DFT results

LAK + Landauer transport run on O at the Σ9 (114)[1-10] symmetric tilt grain boundary in bcc W, interstitial, 2.35 solute atoms per nm² (remark: the same calculation in r2SCAN missed its lab check on pure metals' clean boundaries; the functionals differ widely on the added resistance; may not be converged) finished: specific resistance added to the clean boundary's = 0.13 fΩ m², specific resistance = 1.68 fΩ m², mean electron reflection probability = 56.2 %, Landauer conductance per area = 0.3351 ×10¹⁵ S/m²
PBEsol + Landauer transport run on W at the Σ19 (331)[1-10] symmetric tilt grain boundary in fcc Cu, substituting for Cu, 3.59 solute atoms per nm² (remark: the same calculation in r2SCAN missed its lab check on pure metals' clean boundaries; may not be converged) finished: specific resistance added to the clean boundary's = 0.465 fΩ m², specific resistance = 0.717 fΩ m², mean electron reflection probability = 45.4 %, Landauer conductance per area = 0.6330 ×10¹⁵ S/m²
PBEsol + Landauer transport run on hydrogen at the Σ5 [001](210) symmetrical tilt grain boundary in fcc aluminum, interstitial, 2.8 solute atoms per nm² (remark: the same calculation in r2SCAN missed its lab check on pure metals' clean boundaries; may not be converged) finished: specific resistance added to the clean boundary's = 0.037 fΩ m², specific resistance = 0.423 fΩ m², mean electron reflection probability = 38.7 %, Landauer conductance per area = 0.9151 ×10¹⁵ S/m²
PBEsol + Landauer transport run on Mn at the Σ11(332)[1-10] STGB in bcc Mo, substituting for Mo, 4.3 solute atoms per nm² (remark: the same calculation in r2SCAN missed its lab check on pure metals' clean boundaries; what a magnetic solute adds depends strongly on the functional; the functionals differ on the solute's moment; may not be converged; its magnetic state is unsure) finished: specific resistance added to the clean boundary's = -0.081 fΩ m², specific resistance = 0.804 fΩ m², mean electron reflection probability = 50.0 %, Landauer conductance per area = 0.6222 ×10¹⁵ S/m²